Computed values

β-Si3N4(0001) facet functionalized with F at 6.0/nm² and NH at 6.0/nm², etch step (*N)2SiF2 + Cl(g) → (*N)SiClF2 + *N• (Cl• breaking the Si-N back bond, from the Si side; once the site has reacted with 1 HF; the site also has a dative bond to *NH2), A = 1.50 nm² per surface cell by r2SCAN+rVV10 (remark: not checked against measurements; the gas has taken charge in one state, which semilocal DFT tends to put too low; without the halogen atom's spin-orbit coupling) => adsorption energy E_ads prior to reaction, with negative values for exothermic adsorption -0.52 eV
a single Bi adatom on bare RuAl(110), unreacted with the surface by DFT (PBEsol) (remark: the same calculation in r2SCAN+rVV10 missed its lab check) => adatom binding energy E_b, free-atom reference (positive = bound) 4.20 eV
MeOH adsorbed on AlN(10-10), with one NH2 on each top Al and one H on each top N, not dissociated, surface concentration 1.08E14 cm-2 by ωB97M-V//r2SCAN+rVV10 (remark: not checked against measurements) => E_ads (negative for stable adsorption) -0.53 eV
α-cristobalite SiO2(101) surface with 4.9 single silanols/nm², etch step (*O)2SiCl2 + Cl2(g) → (*O)SiCl3 + *OCl (Cl2 breaking the Si-O back bond; once the site has reacted with 1 HCl), 1.63 nm² slab model by transition-state theory on r2SCAN+rVV10 (remark: this method missed its lab check on barriers; a lower path may exist) => log₁₀ of the barrier-crossing rate (s⁻¹ per free site) from the gas phase at 25 °C and 1 Torr -40.9, log₁₀ of the barrier-crossing rate (s⁻¹ per free site) from the gas phase at 250 °C and 1 Torr -22.6, log₁₀ of the barrier-crossing rate (s⁻¹ per free site) from the gas phase at 600 °C and 1 Torr -12.8, log₁₀[k(25 °C)/s⁻¹] for reaction from the adsorbed complex -36.8, log₁₀[k(250 °C)/s⁻¹] for reaction from the adsorbed complex -16.1, log₁₀[k(600 °C)/s⁻¹] for reaction from the adsorbed complex -5.1
amorphous In-Ga-Zn oxide (In:Ga:Zn = 1:4:1), Zn atom (bonded to 4 O at 1.87 to 2.11 Å), defect-free, quenched sample 5 by r2SCAN with semicore states (remark: such values missed their lab check; a learned potential made the glass) => electric quadrupole interaction constant C_Q(⁶⁷Zn) -32.0 MHz
Hf0.5Zr0.5O2:Ta,N (antipolar Pbca, Ta = 12.5% of cations, N = 6.25% of anions), no applied stress, one SQS realization with cell contents Hf14Zr14Ta4O60N4 by r2SCAN meta-GGA (remark: not checked against measurements) => energy relative to the polar orthorhombic Pca2_1 phase -5.6 meV per formula unit
aqueous-phase [Sc(H3SiO4)(OH)(H2O)4]+, octahedral, singlet, ligand bound by 1 O, protonated at O ×3; ligand, in any protonation state: silicate by ωB97M-V/SMD//B3LYP-D4 with no outer waters (remark: a structure keeps a stray imaginary mode) => IAO net charge q(Sc) 1.38 e, q_IAO(H3SiO4 ligand) -0.52 e, IAO fragment charge of the hydroxido ligand -0.51 e, average IAO charge per water ligand 0.16 e, partial charge on the most positive H atom from intrinsic atomic orbital analysis 0.441 e
Mg on the Cu site at the (112)[1-10] symmetric tilt grain boundary of θ-CuAl2, segregant areal density 1.21 nm^-2 by RPBE (remark: not checked against measurements; may include another fault beside the boundary; a lower structure may exist) => energy of segregation from the same kind of site in bulk CuAl2 to the most stable site (negative if bound) -0.85 eV
K adatom on free-standing penta-PdSe2 monolayer by r2SCAN+rVV10 (remark: not checked against measurements) => binding energy of the free neutral atom to the sheet (positive if bound) 2.14 eV
GeH3(N(SiMe3)2) + e⁻ → GeH3 + [N(SiMe3)2]⁺ (rearranged) + 2 e⁻, gas phase, hmds: bis(trimethylsilyl)amido by r2SCAN-D4//ωB97X-D3(BJ) (remark: not checked against measurements) => thermodynamic threshold (T = 0 K) 9.26 eV
InMe3 adsorbed on Si(111), with one OH on each top Si atom, coverage 0.87 per nm², reacted: split into InC2H7O (with OH from the surface, unbound) and CH3 (on Si), 1 In-C bond opened by ωB97M-V//r2SCAN+rVV10 (remark: not checked against measurements; an idealized termination; other products may be lower) => ΔE_ads, reactive, from the gas phase (exothermic < 0) -1.02 eV
atomic H adsorbed on Si-terminated TaSi2(10-12) precovered with 7.9 Si per nm², 1.53 nm² cell by rev-vdW-DF2 (remark: this method missed its lab check on clean surfaces) => reaction energy of formation from gaseous H2 -0.08 eV, ΔΔE_ads vs. clean surface (positive = weaker binding) 0.27 eV
amorphous GaZnO_x (Ga/Zn = 1/1), Ga atom (with a share of the trapped electrons; neighbours O at 1.80 and 1.90 Å; H at 2.14 Å; nearest metal Zn at 2.35 Å; 1.85 Å from the defect) at an O vacancy holding one H (charge -1; as H on metal; the missing O was bonded to 2 Ga and 1 Zn; nearest metals Ga at 1.8 Å, Ga at 1.8 Å, Zn at 2.4 Å, Zn at 3.0 Å and Zn at 3.3 Å) by r2SCAN meta-GGA (remark: not checked against measurements; a learned potential made the glass; metals trap two of the electrons; without the cell's charged background, about 0.2 eV higher per unit of positive charge; with the core hole its sign may differ) => initial-state ΔBE(Ga 1s) vs. the Ga mean in the defect-free film -0.09 eV, defect-induced initial-state shift in the Ga 1s binding energy of the same atom 0.38 eV
magnesium zinc selenide MgZnSe2 (P-4m2), W_Zn defect, chemically ordered alloy, growth conditions giving the lowest formation energy, Δμ(W) = 0 eV, Δμ(Zn) = -0.74 eV with respect to elemental W and Zn by r2SCAN+rVV10 with HSE06 band edges (remark: an unsure finite-size correction; not checked against measurements) => formation energy at the VBM for charge state +4 1.16 eV, formation energy at the VBM for charge state +3 0.68 eV
initially adsorbate-free W(110) slab with H added at an areal density of 7.1 nm⁻², recoil ejection of W from the surface, W launched straight out along the surface normal, E_recoil = 11.34 eV, 10×W-W + 3×W-H bonds, 1.07 Å under the highest atom, A = 0.85 nm², T = 0 K, one run by r2SCAN molecular dynamics => restoring force on the tungsten atom at t = 166.67 fs 1.06 eV/Å, restoring force on the tungsten atom at t = 216.58 fs 0.46 eV/Å, restoring force on the tungsten atom at t = 272.83 fs 0.21 eV/Å
amorphous mixed oxide of indium, gallium and zinc in the atomic proportions 5:1:3, O atom (bonded to 3 In and 1 Ga; 3.26 Å from the defect) at interstitial H (charge +1; as a hydroxyl; nearest metals In at 2.6 Å, In at 2.6 Å, In at 2.7 Å, In at 2.7 Å and In at 2.8 Å) by r2SCAN meta-GGA (remark: such values missed their lab check; a learned potential made the glass) => oxygen-17 quadrupolar coupling C_Q -2.40 MHz, asymmetry parameter η of the electric field gradient tensor 0.46
V2N (P-31m), Ga on N's site, the lowest of the inequivalent sites by RPBE on r2SCAN geometries (remark: not checked against measurements) => dissolution energy of Ga with bulk Ga and N2 as reference states 6.08 eV
zirconium interfacial diffusion at the coincidence-lattice interface of Cu(111) against Ru(0001), surface cell ratio 13:12, misorientation 16.1°, Ru strain ε1 = -2.7%, ε2 = -2.7% by r2SCAN meta-GGA (remark: this method missed its lab check; an idealized interface) => E_seg relative to the most stable bulk Cu site (negative = bound) -1.14 eV
aqueous-phase Si–H hydrolysis of SiH2(OH)-H by H2O, model with 3 extra explicit waters, reacting associatively in pure water by B3LYP-D4/C-PCM (remark: this method missed its lab check) => increase in Gibbs energy at 25 °C across the pair of points setting the barrier in ωB97M-V 114.9 kJ mol⁻¹
BN (F-43m), Be on B's site next to Mg on B's site, charge -1, spin 1/2, about Cs symmetry, nucleus: B with 4 N at 1.49 to 1.58 Å, 1.49 Å from the atom with the most spin, mean of 2 alike by r2SCAN on HSE06 geometries => ¹¹B nuclear quadrupole coupling eQV_zz/h -0.45 MHz, N↑ − N↓ in the atom's Voronoi cell -0.008 electrons
amorphous GaZnO_x (Ga/Zn = 1/2), O atom (bonded to 1 Ga and 3 Zn; 2.89 Å from the defect) at interstitial H (charge -1; as H on metal; nearest metals Ga at 1.5 Å, Ga at 2.6 Å, Zn at 2.9 Å, Zn at 3.0 Å and Ga at 3.1 Å) by HSE06 on r2SCAN geometries (remark: such values missed their lab check; a learned potential made the glass; usually not the lowest form at this charge; includes a lasting rearrangement of the glass) => oxygen-17 quadrupolar coupling C_Q 5.08 MHz
amorphous In-Ga-Zn oxide (In:Ga:Zn = 2:1:3), Ga atom (bonded to 4 O at 1.79 to 1.89 Å), defect-free, quenched sample 7 by LAK on r2SCAN geometries (remark: such values missed their lab check; a learned potential made the glass) => C_Q (e²qQ/h) of ⁷¹Ga 17.3 MHz
N2O adsorbed on GaN(0001), with OH on three in four of the top Ga atoms and H2O on the rest, coverage 0.95 per nm², intact by r2SCAN+rVV10 (remark: the slab has an unscreened polarization field; the surface is metastable, as it has a lower form) => surface distortion energy 0.02 eV, adsorbate preparation energy 0.00 eV, ΔE_int of the deformed adsorbate and slab -0.30 eV, nonlocal dispersion contribution to the adsorption energy -0.13 eV, ΔZPE_ads 0.02 eV, highest harmonic ν̃ of the adsorbate 2354 cm^-1
pristine Ir(111), band of the symmetric C-H stretch of CH3 bonded to Si (3 modes per cell) at the reacting site before the step Cl* + SiMe3* → SiMe3Cl (earlier: SiMe3Cl dissociates at its bond to Cl), A_cell = 1.0 nm² by DFT (PBEsol) (remark: not checked against measurements) => surface-normal component of the infrared intensity per cell 0.1 km/mol